DFT results

At the r2SCAN level, Pb₂HfSnO₆ [P4/mmm, no. 123] shows a theoretical Eg of 2.97 eV. According to HSE06, Ca₂ScAgS₄ [P2/m, no. 10] has a theoretical direct band gap of 1.941 eV. At the BEEF-vdW level, chalcopyrite AgAlS2 [I-42d] (-2% biaxial strain in the (100) plane) shows a strain energy per atom of 3.652 meV/atom and a ⟨σ∥⟩ (tension positive) of -1.298 GPa. At the r2SCAN level, W2MnPd9 [P4/mmm] shows a ρ of 12.78 g/cm3, a ⟨dNN⟩ of 2.711 Å, a cell length a of 3.897 Å, a cell parameter along the c axis of 11.81 Å and an average nearest-neighbor distance at the 12-coordinate W site of 2.752 Å. At the LDA level, Pd₄Ag₅ [Immm, no. 71] shows a DOS within ~0.2 eV of EF of 0.446 states/eV per atom. At the PET-OMat-S (machine-learned potential) level, Rh4Ir6NiRu [P-1] shows a formation energy per atom of 0.00 eV per atom. At the LDA level, W2CoAl3 [R-3m] (remark: doubtful: it includes the strain energy of another functional's geometry) shows a formation energy per atom of -0.28 eV per atom. At the r2SCAN level, A15 V₃Pd (remark: doubtful) shows a DOS within ~0.2 eV of EF of 1.522 states/eV per atom. According to DSH, C₁₆H₂₀S₂ [P-1, no. 2] (under 4 GPa pressure) has a theoretical direct band gap of 4.116 eV. According to GW (G0W0@HSE06), C₂H₄N₂Te₂ [P2₁/c, no. 14] has a theoretical Eg of 2.75 eV. According to rMS-RPBEl, NiSbSn [R-3m, no. 166] (-1% equibiaxial strain in (0001)) has a theoretical Eg of 0.00 eV. At the rev-vdW-DF2 level, 2H-NbS₂ shows an average volume per atom of 18.8 Å3/atom. At the LDA level, WAs [Pnma, no. 62] (+3% equibiaxial strain in (001)) shows a DOS within ~0.2 eV of EF of 0.448 states/eV per atom. At the PBEsol level, CaMgPb₂P₄ [Aem2, no. 39] shows a DOS within ~0.4 eV of EF of 0.149 states/eV per atom and a relative energy vs. I-4 ordering of 18.37 meV/atom. At the EAM (force field) level, WAl₈ [I4/mmm, no. 139] ((001) in-plane biaxial strain of +2%, no out-of-plane cell relaxation) (remark: doubtful: it relaxed to a cell whose proportions differ from the given one's by over 8%) shows a strain energy per atom of 5.266 meV/atom and a ⟨σ∥⟩ (tension positive) of 2.348 GPa. At the r2SCAN+D3(BJ) level, C₂₆H₁₂Br₄FeO₂S₁₂ [C2/c, no. 15] (-1% equibiaxial strain in (001)) shows a DOS within ~0.4 eV of EF of 0.097 states/eV per atom, a spin polarization around the Fermi energy of -29.60 % and a maximum spin magnetic moment on a single atom of 3.841 μ_B. According to r2SCAN+SOC, Ta₂Al₃Ti₂ [R-3m, no. 166] has a formation energy per atom of -0.11 eV per atom. At the LDA level, Hf3Rh [Pm-3n] shows a formation energy per atom of -0.34 eV per atom. At the PBEsol level, NbMoPt₆ [P4/mmm, no. 123] (-1% equibiaxial strain in (001)) shows a DOS within ~0.2 eV of EF of 0.988 states/eV per atom, a spin polarization around the Fermi energy of 35.60 %, a maximum spin magnetic moment on a single atom of 1.419 μ_B, a strain energy per atom of 3.682 meV/atom and a ⟨σ∥⟩ (tension positive) of -3.709 GPa. According to r2SCAN, Hf2Mn2N [Cmmm] (on the lattice of Hf2Ti2N) has a bulk modulus K of 76 GPa. According to DD-r2SCANH, Sr2ZnO3 [P-3m1] (on the lattice of Ca2ZnO3) has a theoretical direct band gap of 5.853 eV. At the LDA (VWN) level, GeIn₄STe₆ [P-3m1, no. 164] (in the GeSb₄STe₆ lattice) shows a DOS within ~0.4 eV of EF of 0.370 states/eV per atom. At the r2SCAN level, Be4MgTe5 [I-4m2] (remark: doubtful) shows a conduction-band effective mass of 0.37 m₀. According to LDA, FeRu₂Rh [I-4m2, no. 119] (remark: not the ground state; doubtful) has an average volume per atom of 12.4 Å3/atom.